{"formula": "ordered Al0.625In0.125Ga0.25Sb0.25As0.75", "sg": "#6", "xc": "r²SCAN+rVV10", "harmonic mean of the directional hole effective masses [m_e]": 0.297}